First-principles data

orthorhombic SrAlGaSe4 (Ama2); r2SCAN; heat of formation: -1.36 eV/atom
orthorhombic MgZrZnSn (Pmmm); HSE06 (remark: doubtful: it includes the strain energy of another functional's geometry); heat of formation: -0.35 eV/atom